DFT results

When a Te antisite on the Zn site in Zn₂TeS (Cm, monoclinic) (2a site at (0.23, 0, 0.75)) is calculated with r2SCAN with HSE06 band edges, the (-1/-2) defect level above the top of the valence band is 1.68 eV and the (-1/-2) defect level below the bottom of the conduction band is 0.42 eV.